1. Al3 Cr1 Fe6 in No. 11: r2SCAN meta-GGA max. atomic-sphere spin moment m_s 2.87 μ_B
2. Cr2 Ir9 Ru1 in No. 123: r2SCAN meta-GGA max. atomic-sphere spin moment m_s 2.50 μ_B
3. Pd3 Te8 V1 in No. 12: r2SCAN+rVV10 max. atomic-sphere spin moment m_s 2.01 μ_B
4. Cr5 La4 O15 Sr1 in No. 12: r2SCAN+U max. atomic-sphere spin moment m_s 2.20 μ_B
5. Ge2 Mg1 Ni1 O6 in No. 15: r2SCAN+U max. atomic-sphere spin moment m_s 1.71 μ_B
6. Cr4 Nb2 Si5 in No. 72: r2SCAN meta-GGA max. atomic-sphere spin moment m_s 1.73 μ_B, min E(other magnetic orders) − min E(altermagnetic orders) -25 meV per magnetic atom
7. Cl2 Co1 O2 Sr2 in No. 139: r2SCAN+U max. atomic-sphere spin moment m_s 2.48 μ_B
8. Al5 Co4 Rh1 in No. 123: r2SCAN meta-GGA max. atomic-sphere spin moment m_s 0.61 μ_B
9. Co2 Mn1 O24 P6 Ti3 in No. 1: r2SCAN+U max. atomic-sphere spin moment m_s 4.13 μ_B
10. Ir1 O6 Ti1 Y1 in No. 15: r2SCAN meta-GGA max. atomic-sphere spin moment m_s 0.81 μ_B
11. Co1 P1 Y2 in No. 38: r2SCAN meta-GGA max. atomic-sphere spin moment m_s 1.45 μ_B
12. AgSO4·H2O in No. 2: r2SCAN meta-GGA max. atomic-sphere spin moment m_s 0.50 μ_B